First-principles data

* homogeneous gas-phase protolytic reaction between VOCl3 and N2H4 producing VO(NH2NH)Cl2 and HCl: transition-state theory with Eckart tunneling on r2SCAN-D4//ωB97X-D3(BJ) (remark: the same calculation in ωB97M-V missed its lab check on rates; overstated, as the saddle lies below the reactants) log10 of the rate constant in cm³ molecule⁻¹ s⁻¹ (100 °C, high-pressure limit) -12.2, log10 of the rate constant in cm³ molecule⁻¹ s⁻¹ (200 °C, high-pressure limit) -12.8, log10 of the rate constant in cm³ molecule⁻¹ s⁻¹ (300 °C, high-pressure limit) -13.2, log10 of the rate constant in cm³ molecule⁻¹ s⁻¹ (400 °C, high-pressure limit) -13.5
* m-hafnium oxide, Sc_Hf-Cu_i pair, charge +1, spin 1/2, about C1 symmetry, nucleus: Sc with 7 O at 2.05 to 2.33 Å and 1 Cu at 2.51 Å, part of the defect, 2.51 Å from the atom with the most spin: r2SCAN on HSE06 geometries (remark: transition-metal guests' couplings missed their lab check) isotropic ⁴⁵Sc hyperfine coupling a -5.84 MHz, axial ⁴⁵Sc hyperfine coupling b (A∥ = a + 2b) 0.24 MHz
* splitting of the Si–O bond of SiF3-OB(OH)2 (a molecular model of borosilicate glass) on reaction with H3PO4 in water, 3 further explicit waters, etchant at 1 mol/L, associative path: PBE0-D3(BJ)/SMD//B3LYP-D4 (remark: this method missed its lab check) Gibbs energy of the product complex relative to the separated reactants (25 °C) 5.8 kJ/mol
* gas-phase dissociation CoFCl(tmeda) → CoCl(tmeda) + F, tmeda: tetramethylethylenediamine: r2SCAN-D4//ωB97X-D3(BJ) (remark: not checked against measurements) bond dissociation energy at 0 K 5.07 eV
* amorphous Ga-Zn oxide (Ga:Zn = 1:1), O atom (bonded to 3 Ga; 3.76 Å from the defect) at an O vacancy holding one H (charge +1; as H on metal; the missing O was bonded to 1 Ga and 2 Zn; nearest metals Zn at 2.0 Å, Ga at 2.1 Å, Zn at 2.3 Å, Ga at 2.9 Å and Ga at 3.2 Å): HSE06 on r2SCAN geometries (remark: such values missed their lab check; a learned potential made the glass; the sign means little, as η is near 1) quadrupole coupling C_Q of ¹⁷O -4.30 MHz
* a single F adatom on Ir(110): DFT-PBEsol (remark: not checked against measurements) adsorption energy from the free atom (negative if bound) -4.264 eV
* reduced-density amorphous InGaZnO4 (ρ = 5.53 g cm⁻³), O atom (neighbours Ga at 1.85 Å (which has 4 O), Zn at 2.06 Å (5 O), In at 2.18 Å (5 O); 1.74 Å from the defect) at an O vacancy (charge +2; the missing O was bonded to 2 In and 2 Zn; nearest metals In at 2.0 Å, Zn at 2.5 Å, In at 2.6 Å, Zn at 3.1 Å and Zn at 3.3 Å), 1 eV broadening, energy scale calibrated to ZnO's measured peak: r2SCAN with half a core hole (remark: not checked against measurements; a learned potential made the glass; includes a lasting rearrangement of the glass) peak cross-section of the O K-edge absorption (1st of 3 peaks) 1.35 Mb, peak cross-section of the O K-edge absorption (2nd of 3 peaks) 0.60 Mb, peak cross-section of the O K-edge absorption (3rd of 3 peaks) 0.54 Mb
* non-crystalline In2O3, In atom (bonded to 6 O; 3.15 Å from the defect) at interstitial H (charge +1; as a hydroxyl; nearest metals In at 2.5 Å, In at 2.6 Å, In at 2.7 Å, In at 2.8 Å and In at 2.9 Å): LAK on r2SCAN geometries (remark: such values missed their lab check, which had only other elements; a learned potential made the glass) quadrupole coupling C_Q of ¹¹⁵In 263 MHz
* interstitial B at the coincidence interface of Si-terminated CoSi2(111) with two sheets of graphene, one solute atom per 1.10 nm², matched at 3:7 surface cells, rotated by 10.9°, graphene strained by 0.1% and 0.1%: RPBE+D4 (remark: not checked against measurements; an idealized interface, with no sites tried inside the graphene; it's nearly two separate defects in one place) segregation energy from its most stable form, which pushes one Co off its site into an interstice, in bulk CoSi2 (negative if bound) (most stable site) -0.63 eV
* the reaction NO* → N* + O* on Al/Ru-terminated RuAl(110): rev-vdW-DF2 N-O distance in the transition state (breaking bond) 1.65 Å, magnitude of the transition state's imaginary frequency (rigid slab) 396 cm-1, net Bader charge on the adsorbate in the transition state -1.48 e, zero-point correction to the forward barrier -0.07 eV
* (101) surface of α-cristobalite SiO2 with 4.9 Q³ silanols/nm², band of the Hf-O stretch of OH bonded to Hf (one mode per cell) at the reacting site after the step Hf-O-H* + AlMe3 → Hf-O-AlMe2* + CH4 (earlier: HfCl4 binds at O-H and loses Cl as HCl, then H2O replaces the grafted group's Cl with OH, releasing HCl (three times)), 1.6 nm² cell: r2SCAN+rVV10 (remark: the product may have lower forms; less sure, as it couples to atoms that were held) share of the named motion in the band 32 %
* gas-phase dissociation BMe3(NHMe2) → BMe2(NHMe2) + CH3: CCSD(T)//ωB97X-D3(BJ) (remark: not checked against measurements) bond dissociation energy at 0 K 4.09 eV